According to r2SCAN+rVV10, Y,Ce-codoped m-HfO2 (P21/c), 6.25% Y and 3.12% Ce per cation site, compensating V_O on 1.56% of O sites (unstressed, disorder represented by a single Hf29Y2CeO63 quasirandom cell) has a mean static permittivity (at fixed strain) of 17.9, a lowest principal static permittivity (at fixed strain) of 15.2, a middle principal static permittivity (at fixed strain) of 18.6 and a highest principal static permittivity (at fixed strain) of 19.9.
According to LAK on r2SCAN geometries, an O atom (bonded to 2 Ga and 1 Zn; 3.61 Å from the defect) at an O vacancy holding one H (charge +1; as H on metal; the missing O was bonded to 1 Ga and 3 Zn; nearest metals Ga at 1.8 Å, Zn at 2.3 Å, Zn at 2.4 Å, Zn at 2.5 Å and Zn at 3.6 Å) in amorphous Ga-Zn mixed oxide with a molar Ga-to-Zn ratio of 1:2 (remark: such values missed their lab check; a learned potential made the glass) has a quadrupole coupling C_Q of ¹⁷O of 4.26 MHz.